| Crystal | Symmetry | System | Functional | Remark | Result |
|---|---|---|---|---|---|
| GaAs | No. 216 | Ga-site Mn at the Ga-core Frank partial dislocation of vacancy character, Burgers vector 1/3⟨111⟩, line along ⟨110⟩, fault plane (111), lowest core structure found, one defect per 16.0 Å of line | HSE06 on r2SCAN geometries | the same calculation in r2SCAN missed its lab check in Si; includes the potential of a charged line, which depends on the cell | segregation energy to the dislocation for charge state -1, sign chosen so that positive means attraction 0.61 eV; segregation energy to the dislocation for charge state +1, sign chosen so that positive means attraction 1.14 eV |
| 4H-SiC:Se (P63mc, [Se] = 1.3×10²¹ cm⁻³, 2.78% of C sites) | - | periodic array of neutral dopants, site beside 4 Si (hexagonal), at the undoped r2SCAN lattice, site symmetry m, no spin-orbit coupling | HSE06 on r2SCAN geometries | not checked against measurements; another form is close in energy, and other methods may prefer it | shift of the valence band maximum on doping, referenced to the host atomic cores 0.007 eV; unfolded weight at the valence band edge Ev 91 %; proportion of the VBM wavefunction residing on Se 7.5 % |
| Si₂Ge-back-bonded Ge dangling bond near the interface of SiO₂ with strain-free Si₀.₂₅Ge₀.₇₅(001) | - | 1.4 Å into the Si0.25Ge0.75 from interface 1, total charge +1, reaction: Ge-H → bare Ge + H in a nearby bond | r2SCAN + transition-state theory with a kT/h prefactor | one path at one site in one model; the same calculation in HSE06 missed its lab check | zero-point-corrected log10 of the reverse reaction rate in s⁻¹ at 125 °C 6.9; zero-point-corrected log10 of the reverse reaction rate in s⁻¹ at 400 °C 9.6 |
| Si₂H₆* → 2 SiH₃* at the Si-terminated tetragonal MoSi₂(112) surface covered beforehand by 16.9 F per square nanometre | - | 1.24 nm² cell | rev-vdW-DF2 | this method missed its lab check on clean surfaces' barriers; the layer has a lower arrangement that the search missed; the surface itself rearranges; the layer rearranges into a higher form than its reference, and a lower one may exist; may include a further rebuilding of the surface; only an estimate, as no saddle converged; it binds differently on the clean surface | change in transition-state energy from the clean surface, with both energies relative to the gas 3.45 eV |
| V_O–F complex near the a-ZrO₂/a-Al₂O₃ interface | - | 1.9 Å into the amorphous Al2O3 from interface 1 | HSE | one site in one model; shallow levels aren't counted | stable charge q between the valence and conduction band edges of a-ZrO₂ 1 e |
| free-standing (110) slab of tetragonal (P42/nmc) Hf₀.₅Zr₀.₅O₂ with 6 cation layers | - | indexed on a 3.6 × 3.6 × 5.2 Å cell, Hf and Zr in alternate planes, with 2 × (O replaced by NH) on each face per 26 Å² cell | r2SCAN on r2SCAN+rVV10 geometries | not checked against measurements; the bare film is only metastable; it may have no barrier to the lower form; only metastable | ΔE_rxn of the bare slab with NH₃, evolving H₂O, per O exchanged for NH (negative if exothermic) 0.922 eV |
| amorphous indium-gallium oxide (3:1 In:Ga) | - | O atom (bonded to 3 In and 1 Ga; 2.91 Å from the defect) at an O vacancy holding two H (charge 0; as two H on metals; the missing O was bonded to 3 In and 1 Ga; nearest metals Ga at 2.1 Å, In at 2.2 Å, In at 2.2 Å, In at 2.3 Å and In at 3.6 Å) | r²SCAN | not checked against measurements; a learned potential made the glass; with the core hole its sign may differ | initial-state ΔBE(O 1s) vs. the O mean in the defect-free film -0.23 eV; O 1s binding energy shift in the initial-state approximation, relative to the same atom without the defect -0.05 eV |
| 3C-SiC | F-43m | Rh on Si's site, net spin 0 μB at charge +1 and 1 μB at charge 0 | DD-r2SCAN | such values missed their lab check | emission linewidth at 0 K for hole capture by the 0 charge state 0.36 eV |